Simulation summary

According to r²SCAN, Nb on Si's site at the C core of the basal 90° Shockley partial in SiC [P63mc] (4H polytype, Burgers vector 1/3⟨1-100⟩, line along ⟨11-20⟩, glide plane (0001), core structure: glide set, with the double-period reconstruction, one defect per 12.3 Å of line) (remark: this method missed its lab check in Si; an electronic state is unsure) has a binding energy to the dislocation (positive if they attract, Fermi level 0.48 eV above the valence band) of 0.94 eV and a binding energy to the dislocation (positive if they attract, Fermi level 2.4 eV above the valence band) of 3.10 eV.
According to r²SCAN, Ge_As substitutional defect in the As core of a 60° full dislocation in GaAs [F-43m, No. 216] (Burgers vector 1/2⟨110⟩, line along ⟨110⟩, glide plane (111), core structure: glide set, with a 5/7 ring and a single period, one defect per 16.0 Å of line) (remark: this method missed its lab check in Si; includes the potential of a charged line, which depends on the cell) has a binding energy to the dislocation (positive if they attract, Fermi level 0.16 eV above the valence band) of 1.28 eV and a binding energy to the dislocation (positive if they attract, Fermi level 0.72 eV above the valence band) of 0.23 eV.